Calculated properties

r²SCAN+U predicts that Na2Mn2O5 [P-1] has a magnetic moment of 0.00 μB/atom.
r²SCAN+U gives double perovskite ReCrCa2O6 a magnetic moment of 0.10 μB/atom.
r2SCAN gives Zn2P2S6 (zinc hexathiohypodiphosphate) [R-3] a magnetic moment of 0.00 μB/atom.
r2SCAN predicts that FeMnGe [P-3m1] has a magnetic moment of 0.56 μB/atom.